Computed values

Within DFT (PBE), NbVN2 [Pmm2] (+1.6% biaxial strain in the (001) plane) is found to have a volume per atom of 10.1 A^3/atom.